DFT results

LAK on r²SCAN geometries gives a Zn atom (bonded to 4 O; 1.82 Å from the defect) at an O vacancy (charge +2; the missing O was bonded to 1 Ga and 3 Zn; nearest metals Zn at 1.8 Å, Zn at 2.3 Å, Zn at 2.3 Å, Ga at 2.3 Å and Ga at 3.2 Å) in amorphous In-Ga-Zn oxide (In:Ga:Zn = 1:1:4) (remark: such values missed their lab check; a learned potential made the glass; includes a lasting rearrangement of the glass) a ⁶⁷Zn quadrupolar coupling constant C_Q of -15.3 MHz.
HSE06 gives one extra H2O molecule (intact or dissociated into two OH groups) in low-density a-InGaZnO₄ (5.53 g/cm³) (at a site beside a void where it rests at charge 0 as two hydroxyls, with O bonded to In at 2.11 Å, In at 2.16 Å, and O bonded to Ga at 1.89 Å, Zn at 2.02 Å) (remark: a learned potential made the glass; not checked against measurements, and a related check on crystals missed; one site in one model) a relative energy of the two-OH form (intact molecule taken as zero) of -0.81 eV.
HSE06 predicts that Pb on Zr's site in monoclinic ZrO2 (P21/c) (in its lowest form at each charge) (remark: not checked against measurements) has a transition level ε(0/-2) measured from the VBM of 3.11 eV, a ∂(ε(0/-2) − E_VBM)/∂P of 36 meV/GPa and a shift per unit pressure of the (0/-2) trap depth measured from the conduction band edge, EC − ET of -40 meV/GPa.
HISS + transition-state theory with a kT/h prefactor gives Si dangling bond with two Si and one O back bonds near the Si(001)/Al₂O₃ interface (0.6 Å into the Si from interface 1, the upper (001) face of Si against Al2O3, total charge 0, reaction: Si• + NH3 → Si-NH2 + H) (remark: one path at one site in one model; the bonds that change differ from those named; the released atom ends up bonded, not free; not checked against measurements) a log10(k_reverse [s⁻¹]) at 125 °C, incl. ZPE of 8.9 and a log10(k_reverse [s⁻¹]) at 400 °C, incl. ZPE of 10.8.
transition-state theory on rev-vdW-DF2//r²SCAN+rVV10 predicts that the reaction O-H* + Si(OMe)4 → O-Si(OMe)3* + MeOH (first ligand exchange) on amorphous SiO₂ with 4.1×10¹⁴ OH/cm² (1.45 nm² cell) (remark: r2SCAN+rVV10 missed its lab check on barriers; a higher saddle may lie on the way; one patch of a glass that a learned potential made) has a log10 of the rate coefficient in s⁻¹ for crossing the barrier out of the adsorbed state at 100 °C of -3.3, a log10 of the rate coefficient in s⁻¹ for crossing the barrier out of the adsorbed state at 200 °C of 0.0, a log10 of the rate coefficient in s⁻¹ for crossing the barrier out of the adsorbed state at 300 °C of 2.1 and a log10 of the rate coefficient in s⁻¹ for crossing the barrier out of the adsorbed state at 400 °C of 3.6.
r²SCAN+rVV10 gives perovskite SrTiO₃ with 1 Ti replaced by Hf in a supercell of 4 formula units ((001) film at -1% biaxial strain, space group P4) (remark: not checked against measurements; functionals give different space groups; for one orientation of the dopants) a largest O displacement magnitude u_max from ideal positions of 0.39 Å.
DD-PBE0 gives O_i defect in amorphous In-Ga oxide, cation ratio In:Ga = 1:1 (at a site where it rests at charge 0 as a peroxide ion, with O bonded to Ga at 1.92 Å, In at 2.27 Å, and O bonded to Ga at 1.91 Å, Ga at 2.05 Å) (remark: a learned potential made the glass; not checked against measurements, and a related check on crystals missed; a single hole may be bound too weakly; one site in one model) a transition level ε(0/-1) measured down from the CBM of 0.59 eV, a transition level ε(-1/-2) measured down from the CBM of 1.51 eV, a transition level ε(0/-1) measured from the VBM of 2.98 eV and a transition level ε(-1/-2) measured from the VBM of 2.07 eV.
CCSD(T)//PBE0-D3(BJ) predicts that the gas-phase reaction Ir(EtCp)(CO)2 + NH3 → Ir(NH2)(CO)2 + EtCpH (remark: not checked against measurements; the saddle lies below the separated products; the barrier from the reactants' complex may be much higher) has an enthalpy of activation at 298 K (one step, relative to separated reactants) of 118.7 kJ/mol.